Calculated properties

| Formula | Space group | Method | Result |
|---|---|---|---|
| HfMoN2 | P-3m1 | PBEsol | density 11.77 g/cm³; mean distance to the nearest neighbour 2.206 Å; lattice constant a 2.925 Å; lattice constant c 5.758 Å; mean distance from the Hf site to its 6 nearest neighbours 2.245 Å |
| Sc2BiLaO6 | R32 | PBEsol | density 6.828 g/cm³; mean distance to the nearest neighbour 2.127 Å; lattice constant a 5.726 Å; lattice constant c 13.71 Å; mean distance from the Sc site to its 6 nearest neighbours 2.081 Å |